Y2RuAl (P4/mmm); MACE-MPA-0 (machine-learned potential); elastic constant C44: 49.91 GPa; Poisson's ratio (Hill average): 0.289; longitudinal speed of sound in a polycrystal: 4.891 km/s; transverse speed of sound in a polycrystal: 2.663 km/s; elastic Debye temperature: 315.9 K